| formula | system | theory | remark | result |
|---|---|---|---|---|
| gaseous SiH3F | 10 Pa in 100 Pa of N2 | unimolecular rate theory on CCSD(T)//PBE0-D3(BJ) | the same calculation in ωB97M-V missed its lab check on main-group rates | log10(total rate constant/s⁻¹) for single-step unimolecular thermal decomposition at 100 °C -26.4; log10(total rate constant/s⁻¹) for single-step unimolecular thermal decomposition at 200 °C -18.2; log10(total rate constant/s⁻¹) for single-step unimolecular thermal decomposition at 300 °C -12.8; log10(total rate constant/s⁻¹) for single-step unimolecular thermal decomposition at 400 °C -9.1; decomposition temperature at a total one-step unimolecular rate of 0.01 s⁻¹ 760 °C |
| gaseous BHCl2 | 10 Pa in 100 Pa of N2 | unimolecular rate theory on ωB97M(2)//PBE0-D3(BJ) | the same calculation in ωB97M-V missed its lab check on main-group rates | log10(total rate constant/s⁻¹) for single-step unimolecular thermal decomposition at 100 °C -39.2; log10(total rate constant/s⁻¹) for single-step unimolecular thermal decomposition at 200 °C -28.5; log10(total rate constant/s⁻¹) for single-step unimolecular thermal decomposition at 300 °C -21.5; log10(total rate constant/s⁻¹) for single-step unimolecular thermal decomposition at 400 °C -16.6 |
| gaseous Zr(CH3O)(MeCp)2(CH3) | 10 Pa in 100 Pa of N2 | unimolecular rate theory on r2SCAN-D4//PBE0-D3(BJ) | the same calculation in ωB97M-V missed its lab check on main-group rates | log10(total rate constant/s⁻¹) for single-step unimolecular thermal decomposition at 100 °C -5.7; log10(total rate constant/s⁻¹) for single-step unimolecular thermal decomposition at 200 °C -1.9; log10(total rate constant/s⁻¹) for single-step unimolecular thermal decomposition at 300 °C 0.6; log10(total rate constant/s⁻¹) for single-step unimolecular thermal decomposition at 400 °C 2.4; decomposition temperature at a total one-step unimolecular rate of 0.01 s⁻¹ 195 °C |
| gaseous Al(CH3CH(CH2)CH3)Cl2 | 10 Pa in 100 Pa of N2 | unimolecular rate theory on ωB97M(2)//PBE0-D3(BJ) | the same calculation in ωB97M-V missed its lab check on main-group rates | log10(total rate constant/s⁻¹) for single-step unimolecular thermal decomposition at 100 °C -5.5; log10(total rate constant/s⁻¹) for single-step unimolecular thermal decomposition at 200 °C -1.7; log10(total rate constant/s⁻¹) for single-step unimolecular thermal decomposition at 300 °C 0.8; log10(total rate constant/s⁻¹) for single-step unimolecular thermal decomposition at 400 °C 2.6; decomposition temperature at a total one-step unimolecular rate of 0.01 s⁻¹ 190 °C |